Calculated properties

KAgZrSe3 [Cmcm]; DFT-PBE; calculated density: 5.00 g/cm3; atomisation energy per atom: 3.96 eV per atom
LiRuF<sub>4</sub> [P2<sub>1</sub>/c, #14]; DFT-r2SCAN; calculated density: 4.57 g/cm3; ΔE vs. competing phases: 34 meV per atom; atomisation energy per atom: 4.21 eV per atom
V<sub>2</sub>OBr<sub>2</sub> [I4/mmm, #139]; r2SCAN+U; calculated density: 4.31 g/cm3; ΔE vs. competing phases: 184 meV per atom
cubic perovskite RbPbF<sub>3</sub>; DFT-r2SCAN; calculated density: 5.26 g/cm3; ΔE vs. competing phases: 61 meV per atom; atomisation energy per atom: 3.88 eV per atom
CsCuF<sub>6</sub> [R-3, #148]; DFT-r2SCAN; calculated density: 3.94 g/cm3; ΔE vs. competing phases: 24 meV per atom; atomisation energy per atom: 2.88 eV per atom
TiVO<sub>4</sub> [Imm2, #44]; r2SCAN+rVV10; calculated density: 4.07 g/cm3; ΔE vs. competing phases: 50 meV per atom; atomisation energy per atom: 6.52 eV per atom; D(E<sub>F</sub>): 0.17 per eV per atom
Na<sub>2</sub>CrO<sub>4</sub> [Fd-3m, #227]; DFT-r2SCAN; calculated density: 3.13 g/cm3; ΔE vs. competing phases: 29 meV per atom; atomisation energy per atom: 4.46 eV per atom; vs experimental value: Na2CrO4 (Cmcm): cohesive energy = 2950.1 kJ/mol (enthalpy of atomisation at 298.15 K); Na2CrO4 (orthorhombic, Cmcm): density = 2.723 g/cm³ (298 K)
Ti<sub>2</sub>NiPt [Fm-3m, #225]; DFT-r2SCAN; calculated density: 9.91 g/cm3; atomisation energy per atom: 5.52 eV per atom; D(E<sub>F</sub>): 1.25 per eV per atom
MnSe [Cm, #8]; r2SCAN+rVV10; calculated density: 4.91 g/cm3; ΔE vs. competing phases: 72 meV per atom; atomisation energy per atom: 3.94 eV per atom; vs experimental value: MnSe (cubic, Fm-3m): density = 5.35 g/cm³; MnSe (α, Fm-3m): cohesive energy = 697.5 kJ/mol (298 K, mass spectrometry)
Ge<sub>2</sub>HS<sub>4</sub>Br [P1, #1]; r2SCAN+D4; calculated density: 3.09 g/cm3; ΔE vs. competing phases: 7 meV per atom
GaVO3 [R-3]; DFT-r2SCAN; calculated density: 5.66 g/cm3; atomisation energy per atom: 5.54 eV per atom
KLiHgCl<sub>4</sub> [Ama2, #40]; r2SCAN+rVV10; calculated density: 3.49 g/cm3; ΔE vs. competing phases: 35 meV per atom; atomisation energy per atom: 2.83 eV per atom
Mn<sub>2</sub>Ge [Fm-3m, #225]; DFT-r2SCAN; calculated density: 5.70 g/cm3; atomisation energy per atom: 3.59 eV per atom
TiCoH3 [Cmcm]; DFT-r2SCAN; calculated density: 5.33 g/cm3; ΔE vs. competing phases: 20 meV per atom; atomisation energy per atom: 3.59 eV per atom; D(E<sub>F</sub>): 0.30 per eV per atom
Cs<sub>2</sub>CrTiCl<sub>6</sub> [C2, #5]; r2SCAN+U; calculated density: 3.32 g/cm3; ΔE vs. competing phases: 1 meV per atom
Fe<sub>3</sub>GeTe<sub>2</sub> [P6<sub>3</sub>/mmc, #194]; r2SCAN+rVV10; calculated density: 7.05 g/cm3; ΔE vs. competing phases: 18 meV per atom; atomisation energy per atom: 4.05 eV per atom; D(E<sub>F</sub>): 0.38 per eV per atom; vs experimental value: density = 7.3 g/cm³ (hexagonal, calculated from X-ray cell)
Cs<sub>2</sub>LiAsO<sub>4</sub> [Cmc2<sub>1</sub>, #36]; DFT-r2SCAN; calculated density: 4.55 g/cm3; ΔE vs. competing phases: -10 meV per atom; atomisation energy per atom: 4.09 eV per atom
PdAu<sub>2</sub>Cd<sub>2</sub> [I4/mmm, #139]; DFT-r2SCAN; calculated density: 13.53 g/cm3; atomisation energy per atom: 2.88 eV per atom; D(E<sub>F</sub>): 0.31 per eV per atom
AgMo<sub>2</sub>O<sub>6</sub> [P4/mmm, #123]; DFT-r2SCAN; calculated density: 5.81 g/cm3; ΔE vs. competing phases: 80 meV per atom; atomisation energy per atom: 5.22 eV per atom; D(E<sub>F</sub>): 0.17 per eV per atom
NaFeSiF<sub>7</sub> [Imma, #74]; DFT-r2SCAN; calculated density: 2.98 g/cm3; atomisation energy per atom: 4.71 eV per atom
ZnSi<sub>2</sub>N<sub>2</sub>Br<sub>4</sub> [P2<sub>1</sub>, #4]; DFT-r2SCAN; calculated density: 3.80 g/cm3; ΔE vs. competing phases: 14 meV per atom; atomisation energy per atom: 3.94 eV per atom
Fe<sub>2</sub>O(AsO<sub>4</sub>) [C2/c, #15]; r2SCAN+U; calculated density: 4.59 g/cm3
NaB<sub>3</sub>O<sub>5</sub> [C222<sub>1</sub>, #20]; r2SCAN+rVV10; calculated density: 2.62 g/cm3; ΔE vs. competing phases: 24 meV per atom; atomisation energy per atom: 6.37 eV per atom; vs experimental value: (Na2O)0.25(B2O3)0.75 (alloy, amorphous): density = 2.266 g/cm³ (annealed glass, batch composition, Archimedes in kerosene)
Na2CrTiO4 [C2/m]; r2SCAN+U; calculated density: 4.11 g/cm3; ΔE vs. competing phases: 23 meV per atom